Simulation summary

A substitutional P impurity at the O site (P_{O}) (4-fold site) in hexagonal La2O3 (#164) (1 in every 18 substituted) was studied in DFT (PBE), where its substitutional energy equals 7.19 eV.